Computed values

* reaction Ti(CH3NCH2)(N(CH3)2)Cl2* → Ti(N(CH3)2)Cl2* + CH3NCH2* on Si/Ti-terminated C54-TiSi2(131) (axes a < b < c): rev-vdW-DF2 (remark: this method missed its lab check) activation barrier from the adsorbed reactant 0.28 eV
* MoO₂Cl₂* → MoOCl₂* + O* on Mo(110) precovered with 10.7 O/nm², slab cell with a surface area of 1.12 nm²: rev-vdW-DF2 (remark: this method missed its lab check on clean surfaces' barriers; the layer rearranges into a higher form than its reference, and a lower one may exist; an adsorbed state may be short-lived; it may split as it lands; the layer has a lower arrangement that the search missed; the barrier may be far too high, as the path may not begin at the reactant's lowest pose) activation barrier from the adsorbed reactant 0.66 eV
* SiI₂CH₂CHCH₂(ads) → CH₂CHCH₂(ads) + SiI₂(ads) on RhSi(011) with Si termination, MnP structure type, axes b < a < c: optB88-vdW//rev-vdW-DF2 (remark: the same calculation in rev-vdW-DF2 missed its lab check; the barrier may be far too high, as the path may not begin at the reactant's lowest pose) activation barrier from the adsorbed reactant 0.56 eV
* reaction Co(acac)3* → Co(CH3C(O)CHC(CH2)O)(acac)2* + H* on Co/Si-terminated CoSi(100), acac: acetylacetonate: optB88-vdW//rev-vdW-DF2 (remark: the same calculation in rev-vdW-DF2 missed its lab check) activation barrier from the adsorbed reactant 0.82 eV, energy of the transition state relative to the gas-phase reactant -1.50 eV
* the reaction CH3CH(C)NCHCNC(CH2)CH2* → CH3CH(C)NCHCNC(CH)CH2* + H* on Ni(111): r2SCAN+rVV10//rev-vdW-DF2 (remark: the same calculation in rev-vdW-DF2 missed its lab check) activation barrier from the adsorbed reactant 1.20 eV
* bond cleavage in CH₃CH* to yield CH₃* and CH* on the Si-terminated TiSi(210) slab (bulk cell with b < c < a): optB88-vdW//rev-vdW-DF2 (remark: the same calculation in rev-vdW-DF2 missed its lab check) activation barrier from the adsorbed reactant 1.64 eV
* SiHBr₃* → SiHBr₂* + Br* on the Si-terminated Mo₃Si(110) surface: RPBE//rev-vdW-DF2 (remark: it probably has a faster way to split; DFT didn't follow the whole path; the reactant is unbound in this method, so this means little; the top lies below the separated reactants or products) activation barrier from the adsorbed reactant -0.07 eV
* the reaction HCO* → CO* + H* on Al-terminated θ-CuAl2(001): rev-vdW-DF2 (remark: this method missed its lab check) activation barrier from the adsorbed reactant 1.61 eV
* splitting of adsorbed Al(CH₃CH(CH₃)O)(CH₃) into surface-bound Al(CH₃CH(CH₃)O) and CH₃ fragments on the aluminum-terminated (110) face of Al₃Ti: rev-vdW-DF2 (remark: this method missed its lab check; the top lies below the separated reactants or products) activation barrier from the adsorbed reactant 0.92 eV
* AlH(acac)(ads) → AlH(ads) + acac(ads) on Rh(111), acac: acetylacetonate: r2SCAN+rVV10//rev-vdW-DF2 (remark: the same calculation in rev-vdW-DF2 missed its lab check; the slab's lower magnetic state isn't used) activation barrier from the adsorbed reactant 1.66 eV
* breakdown of CCCC already adsorbed on ruthenium (0001) into CCC* and adsorbed C: rev-vdW-DF2 (remark: this method missed its lab check) activation barrier from the adsorbed reactant 1.05 eV
* dissociation of adsorbed CH₂NH into adsorbed CH₂N and H on Co(0001): rev-vdW-DF2 (remark: this method missed its lab check) activation barrier from the adsorbed reactant 0.72 eV, energy of the transition state relative to the gas-phase reactant -0.81 eV